Computed values

| crystal | space group | method | result |
|---|---|---|---|
| YPt₃B | #11 | DFT-r2SCAN | electric field gradient Vzz at Y -3.36 ×10²¹ V/m²; η of the EFG at Y 0.34; electric field gradient Vzz at B -0.69 ×10²¹ V/m²; η of the EFG at B 0.25; size of the B NMR quadrupolar coupling CQ 0.679 MHz; highest nuclear quadrupole resonance frequency of boron 0.343 MHz |
| CuAsP | #14 | DFT-r2SCAN | band gap pressure coefficient 5.4 meV/GPa; theoretical band gap volume deformation potential -0.47 eV; theoretical volume deformation potential of the minimum direct band gap -0.55 eV; bulk modulus B 86.4 GPa |
| Cs₂TlVF₆ | #166 | r²SCAN+U | electric field gradient Vzz at V 8.48 ×10²¹ V/m²; η of the EFG at V 0.00; size of the V NMR quadrupolar coupling CQ 10.7 MHz; highest nuclear quadrupole resonance frequency of vanadium 2.28 MHz; electric field gradient Vzz at F 5.90 ×10²¹ V/m²; η of the EFG at F 0.32 |
| LaPtAg₂ | #63 | DFT-r2SCAN | average QTAIM charge of La 1.62 e; average QTAIM charge of Pt -1.01 e; average QTAIM charge of Ag -0.30 e |
| Pd₅Cu₇ | #12 | DFT-r2SCAN | formation energy from the elements -0.09 eV/atom |
| CaAgGa₄ | #63 | DFT-r2SCAN | formation energy from the elements -0.26 eV/atom |
| K₃Hg₂SbO₆ | #12 | DFT-r2SCAN | electron effective mass at 12° from [101̄] 0.35 m₀; electron effective mass me* along the b direction 0.61 m₀; electron effective mass at 9° from [101] 0.73 m₀ |
| C10H8O8Zn | C2/c | r²SCAN+rVV10 | average volume of zinc atoms by Bader partitioning 10.9 Å3; average volume of hydrogen atoms by Bader partitioning 3.7 Å3; average volume of carbon atoms by Bader partitioning 8.7 Å3; average volume of oxygen atoms by Bader partitioning 15.8 Å3 |
| Nb₄RhC₂ | #63 | DFT-r2SCAN | worst-axis ρ0λ 27.3 ×10⁻¹⁶ Ω m² |
| PuBrCl₃ | #63 | DFT-HSE06 | theoretical energy band gap 1.93 eV |
| TlZnRuF₆ | #74 | DFT-r2SCAN | hole effective mass along the b axis 2.5 m₀ |
| Co₂PtTe₄ | #227 | DFT-r2SCAN | volume 22.2 Å3/atom |
| YRh₂Si | #63 | DFT-r2SCAN | ħω_p 3.46 eV; √⟨v_F²⟩ 4.48 ×10⁵ m/s; product of electrical resistivity ρ and carrier mean free path λ 19.7 ×10⁻¹⁶ Ω m²; minimum unscreened plasma frequency 2.97 eV; ħω_p (max) 3.76 eV; ρλ along the most favorable axis 17.0 ×10⁻¹⁶ Ω m² |
| HfZrPd₄Zn₂ | #123 | DFT-r2SCAN | absorption cross section per particle volume (C_abs/V) for a small sphere immersed in water, 400 to 700 nm 20 μm²/μm³; absorption cross section per particle volume (C_abs/V) for a small sphere immersed in water, 700 to 1350 nm 7.5 μm²/μm³ |
| Li₂HfN₂ | #164 | DFT-HSE06 | theoretical minimum direct energy gap 3.86 eV; bandgap calculated with spin–orbit coupling (SOC) 2.89 eV; theoretical lowest direct bandgap including spin-orbit interaction 3.77 eV |
| La₂AsP | #166 | r²SCAN+rVV10 | incompressibility 75 GPa |